Crystal & Symmetry & Method & HSE06 direct–fundamental gap difference including SOC [eV] & HSE06 energy gap without minus with spin-orbit interaction [eV] \\
\hline
rhombohedral germanium selenide & - & HSE06 with spin-orbit coupling & 0.02 & 0.02 \\
ZrNCl & R-3m & HSE06 with spin-orbit coupling & 0.45 & 0.00 \\